When Li substituting for Mg in double perovskite Ba2MgMoO6 is calculated with r²SCAN with HSE06 band edges, the number of unpaired electrons per defect of charge +2 is 1, the number of unpaired electrons per defect of charge +1 is 0.00 and the number of unpaired electrons per defect of charge -1 is 0.00. When In on a lattice site complexed with In on a lattice site in silicon is calculated with hybrid DFT (HSE06), the binding energy ((In_Si-In_Si)^{×} from In_Si^{×} + In_Si^{×}, energy released on pairing) is 1.07 eV and the binding energy ((In_Si-In_Si)′ from In_Si′ + In_Si^{×}, energy released on pairing) is 0.41 eV. When the (111) surface of BaPtGa (P213) (ending in 3 Ba over 3 Pt and, on the other side, ending in 3 Ga over Pt) is calculated with DFT (r2SCAN), the surface energy averaged over both terminations is 0.80 J/m^2 and the mean direction-averaged surface stress (tensile positive) is 0.4 N/m. When a dilute Ge impurity in gamma-titanium aluminide is calculated with DFT (r2SCAN) (remark: it replaces Al), the enthalpy of solution at saturation is 0.62 eV and the ΔV on adding the solute is -2.4 Å³ per solute atom.